DFT results

compound & symmetry & method & volume [Å^3/atom] \\
\hline
Ti3MoGa2 & P4/mmm & r2SCAN+SOC & 15.7 \\